Computed values

## TiZrPTe2, Va_Te[0] (next to 3 Ti) in a sheet, calculated in a cell of 35 atoms
DFT (PBEsol) results
remark: doubtful
work function: 4.95 eV

## NiAs-type BiNi(10-10) slab, 3.6-Å-thick slab
PW91 results
N(E) within ~0.2 eV of E_F: 1.281 states/eV per atom